Calculated properties

When cubic Ca₄Nb₆O₁₉ in I23 is calculated with r2SCAN+rVV10, the formation energy per atom is -3.1 eV/atom.

We ran r2SCAN+U on orthorhombic BiMnInO₅ in Pbam and found that its formation energy per atom is -1.7 eV/atom.